DFT results

At the r2SCAN+rVV10//rev-vdW-DF2 level, the Si3H8* → SiH3SiH2SiH2* + H* step on Si-terminated t-MoSi2(112) at a PF3 precoverage of 4.0 nm⁻² (in-plane cell area 1.24 nm²) (remark: the same calculation in rev-vdW-DF2 missed its lab check on clean surfaces' barriers; the surface itself rearranges; the layer rearranges into a lower form than its reference; an adsorbed state may be short-lived; the layer has a lower arrangement that the search missed; counts from the reactant's rearranged layer; the top may be too high, as its layer is in a higher form than the reactant's; the search may have missed a lower arrangement of the layer) shows an activation energy from the adsorbed reactant of 0.38 eV.
According to harmonic transition-state theory on optB88-vdW//rev-vdW-DF2, SiCl4* → SiCl3* + Cl* on Si-terminated C54-TiSi2(111) with preadsorbed N(CH3)2 at 3.7 nm⁻² (in-plane cell area 1.36 nm²) (remark: the same calculation in rev-vdW-DF2 missed its lab check on clean surfaces' barriers; the barrier may be too high, as the path starts above the reactants' lowest state; may be too fast, as any rise to the separated fragments isn't counted) has a log10 k_fwd (s⁻¹) at 200 °C of 1.2, a log10 k_fwd (s⁻¹) at 300 °C of 3.3, a log10 k_fwd (s⁻¹) at 400 °C of 4.7 and a common logarithm of the reaction probability per surface collision from the gas phase at 300 °C, layer blocking not included of -8.5.
According to rev-vdW-DF2, *Ti(CH3)Cl3 + *SiH3 → *Ti(CH3)Cl2 + *SiH3Cl on the mixed Si/Ti-terminated Ti5Si3(0001) surface (remark: this method puts whole depositions too far uphill; the program warned about an electronic state) has a reaction energy for separately adsorbed reactants and products of -0.39 eV.
At the GGA-PBEsol level, the band of the symmetric Mo-Cl stretch of Cl bonded to Cu and Mo (one mode per cell) at the reacting site after the step MoO2Cl2 → MoOCl2* + O* on bare copper (111) substrate (in-plane cell area of 0.9 nm²) (remark: not checked against measurements; the product may have lower forms) shows an IR intensity per cell from the dynamic dipole normal to the surface of 4.4 km/mol.